| Crystal | Space group | System | Method | Result |
|---|---|---|---|---|
| ordered Mg0.75Hg0.25S | P-43m | start: r²SCAN | G0W0 from r²SCAN | minimum direct gap from r²SCAN-based G₀W₀ 3.69 eV; energy difference between the lowest direct and fundamental quasiparticle gaps (G₀W₀, r²SCAN starting point) 0.00 eV |
| AgCdInS3 | C2221 | - | HSE06+D3 | formation energy per atom -0.60 eV atom⁻¹ |